DFT results

[PBEsol] Al₂N₈Si₃Zn₃ (Pm), O(N) (site 6 of 8), 1 out of 16: electronic density of states near the Fermi level (within about 0.4 eV) = 0.185 states/eV per atom